When CoCuSn4 (R-3m, No. 166) is calculated with DFT (PBEsol), the formation energy is -0.08 eV per atom.
When Sc3Hf2NbN6 (C2/m, No. 12) is calculated with DFT (PBEsol), the formation energy is -1.94 eV per atom.
We ran r2SCAN meta-GGA on La5YBi2Te4 (C2) and found that its formation energy is -1.63 eV per atom.
We ran DFT (PBEsol) on CdHgZn6Te7Se (Cm, No. 8) and found that its formation energy is -0.36 eV per atom.
We ran SevenNet-0 (machine-learned potential) on Mn5Rh (P-62m) and found that its formation energy is -0.02 eV per atom.
We ran HSE06 hybrid DFT on stannite-type Cu2ZnGeSe4 (remark: doubtful: it includes the strain energy of another functional's geometry) and found that its formation energy is -0.49 eV per atom.
When Be2Si2PSbAs2 (P1) is calculated with MACE-MPA-0 (machine-learned potential), the formation energy is -0.14 eV per atom.
When La2PdGa10 (I4/mmm, No. 139) is calculated with PET-OMat-S (machine-learned potential), the formation energy is -0.52 eV per atom.